Computed values

We ran r²SCAN on a learned potential's geometries on an additional H atom in a-W64B20N16 (mean of the model structures) (remark: a learned potential made the glass) and found that its mean jump length along the easiest percolating path is 1.4 Å.
When an additional C atom in a-Ti35Al15N50 (mean of the model structures) is calculated with r²SCAN on a learned potential's geometries (remark: an unconverged hop may be higher; a learned potential made the glass), the mean jump length along the easiest percolating path is 1.2 Å.